{"compound": "VMoF6", "space_group": "R-3", "system": "+2.25% uniaxial strain along [11-20], other dimensions held", "method": "GGA-PBEsol", "magnetic moment [μB per atom]": 0.62}